Calculated properties

hybrid DFT (HSE06) gives the (110) surface plane of tetragonal ScAuAg (I4mm, #107) (9.9 Å thick) (remark: doubtful: it includes the strain energy of another functional's geometry) a specific surface energy of 1.23 J/m². HSE12 gives the (101) surface of V2Sn (I4/mmm) (6.1 Å film) (remark: doubtful: it includes the strain energy of another functional's geometry) a specific surface energy of 1.87 J/m². hybrid DFT (HSE06) predicts that the (11-20) surface of Pt3Ag (R-3m) (8.3 Å film) (remark: doubtful: it includes the strain energy of another functional's geometry) has a specific surface energy of 1.82 J/m². r²SCAN+rVV10 gives the (11-20) surface plane of rhombohedral VGaO₂ (R-3m, #166) (6.9 Å thick) a specific surface energy of 1.51 J/m². hybrid DFT (HSE06) predicts that the (010) surface of SrPt2InSb (P21/m) (9.0 Å film) (remark: doubtful: it includes the strain energy of another functional's geometry) has a specific surface energy of 0.78 J/m². EAM (force field) gives the (100) surface of B19 TiAu (Pmma) (9.2 Å film) a specific surface energy of 1.04 J/m². Measurements on MgO (phase not stated) find a surface energy of 1.2 J/m² (single crystal, 77 K, approximate mean effective surface energy to initiate cleavage, pre-cracked and tested at -196 C, double-cantilever beam cleavage). rigid-ion Morse (force field) predicts that the (11-20) surface plane of hexagonal MgO (magnesia) (P6₃mc, #186) (4.9 Å thick) has a specific surface energy of 1.25 J/m². PET-OMat-S (machine-learned potential) predicts that the (100) surface plane of monoclinic TlInSe (C2/m, #12) (10.8 Å thick) has a specific surface energy of 0.13 J/m². DFT (LDA) predicts that the (11-20) surface plane of trigonal HfZrBiSb (P-3m1, #164) (10.3 Å thick) (remark: doubtful: it includes the strain energy of another functional's geometry) has a specific surface energy of 1.43 J/m². DFT (PBEsol) predicts that the (10-10) surface plane of trigonal TiNbFe₄ (P-3m1, #164) (4.0 Å thick) (remark: doubtful) has a specific surface energy of 3.07 J/m². PET-OMat-S (machine-learned potential) predicts that the (110) surface of Nb2Ru3Al (P4/mmm) (8.7 Å film) has a specific surface energy of 2.07 J/m². r²SCAN+D3(BJ)-ATM+SOC gives the (001) surface plane of orthorhombic Sc₃Se (Cmcm, #63) (8.5 Å thick) a specific surface energy of 1.68 J/m². DFT (LDA) gives the (11-20) surface plane of rhombohedral SrCoNi₂ (R-3m, #166) (6.0 Å thick) a specific surface energy of 1.96 J/m². DFT (PBEsol) predicts that the (001) surface plane of monoclinic IrNiO₄ (P2/c, #13) (10.0 Å thick) (remark: doubtful) has a specific surface energy of 1.32 J/m². r²SCAN+SOC gives the (110) surface plane of tetragonal HfTiAuCu (P4mm, #99) (6.9 Å thick) (remark: doubtful: it includes the strain energy of another functional's geometry) a specific surface energy of 1.81 J/m². DFT (PBEsol) predicts that the (110) surface plane of monoclinic Ba₃Ga₂ (C2/c, #15) (6.1 Å thick) has a specific surface energy of 0.36 J/m².